Simulation summary

formula & space group & theory & remark & formation energy [eV/atom] \\
\hline
AgZn2InSe4 & I-42m & vdW-DF3-opt2 & doubtful: it includes the strain energy of another functional's geometry & -0.50 \\
B1 Ca3 N3 & P4/mmm & rev-vdW-DF2 & doubtful: it includes the strain energy of another functional's geometry & -1.24 \\
Cd3 Mg1 S6 Zn2 & P3m1 & PBEsol & - & -0.81 \\
Ta2Ti3Mn & R-3m & r2SCAN & - & 0.00 \\
ordered CdS$_{0.8}$Se$_{0.2}$ & Imm2 & r2SCAN+rVV10 & doubtful: it includes the strain energy of another functional's geometry & -0.81 \\
Ag4 Au1 Pd3 Sc4 & Imm2 & r2SCAN & - & -0.61 \\
La2 Na1 O2 S4 Ta1 & P1 & vdW-DF2 & - & -2.42 \\
Al3 N6 Sc2 Y1 & P3m1 & r2SCAN & - & -1.64 \\
Ir1 Mg1 Ti1 Tl1 & F$\bar{4}$3m & SCAN+rVV10 & - & -0.30 \\
CoNi2Ag & R-3m & HSE06 & doubtful: the cells may be in different spin or electronic states, so their differences needn't come from the stated change & 0.08 \\
Ag1 Cl6 Ir1 Li2 & P$\bar{3}$m1 & LDA & doubtful: it includes the strain energy of another functional's geometry & -1.03 \\
ordered W$_{0.4}$Mo$_{0.6}$N & P$\bar{6}$m2 & r2SCAN & - & -0.32 \\
Al2 Ga3 N2 P3 & R3m & r2SCAN & - & -0.46 \\
ordered In$_{0.25}$Al$_{0.5}$Ga$_{0.25}$As$_{0.25}$Sb$_{0.75}$ & Pm & HSE06 & - & -0.30 \\
Na2AuBi & Cmcm & SevenNet-0 (machine-learned potential) & - & -0.38 \\
Hg5 Mg1 S3 Se3 & P3m1 & PBEsol & - & -0.38 \\